Computed values

SmRu4Sn6 (space group #121) by r²SCAN => elastic tensor component C<sub>11</sub> 217 GPa, elastic tensor component C<sub>12</sub> 78.7 GPa, elastic tensor component C<sub>13</sub> 88.6 GPa, elastic tensor component C<sub>33</sub> 227 GPa, elastic tensor component C<sub>44</sub> 66.0 GPa, elastic tensor component C<sub>66</sub> 52.8 GPa
BaPRu (space group No. 129) by r²SCAN+rVV10 => elastic tensor component C<sub>11</sub> 131 GPa, elastic tensor component C<sub>12</sub> 37.5 GPa, elastic tensor component C<sub>13</sub> 14.7 GPa, elastic tensor component C<sub>33</sub> 41.6 GPa, elastic tensor component C<sub>44</sub> 3.8 GPa, elastic tensor component C<sub>66</sub> 77.2 GPa
SScSeZr (space group No. 160) by r²SCAN => elastic tensor component C<sub>11</sub> 178 GPa, elastic tensor component C<sub>12</sub> 67.0 GPa, elastic tensor component C<sub>13</sub> 90.5 GPa, elastic tensor component C<sub>33</sub> 177 GPa, elastic tensor component C<sub>44</sub> 77.4 GPa, elastic tensor component C<sub>14</sub> -20.6 GPa
MnN<sub>2</sub>W (space group No. 57) by r²SCAN => elastic tensor component C<sub>44</sub> 70.8 GPa, elastic tensor component C<sub>55</sub> 61.6 GPa, elastic tensor component C<sub>66</sub> 190 GPa